Simulation summary

CsNbO3 (#160)
functional: DFT-LDA
remark: doubtful: the cell is unstable against strain in DFT
VRH Young's modulus: 103.5 GPa
Poisson's ratio (Voigt–Reuss–Hill average): 0.343
speed of sound (longitudinal, polycrystalline): 4.976 km s⁻¹
aggregate shear-wave velocity VS: 2.436 km s⁻¹
ΘD (elastic): 338.0 K

RbBaCO3F (P-6m2)
functional: GGA-PBEsol
remark: doubtful: the cell is unstable against strain in DFT
VRH Young's modulus: 28.16 GPa
Poisson's ratio (Voigt–Reuss–Hill average): 0.385
speed of sound (longitudinal, polycrystalline): 3.763 km s⁻¹
aggregate shear-wave velocity VS: 1.630 km s⁻¹
ΘD (elastic): 206.5 K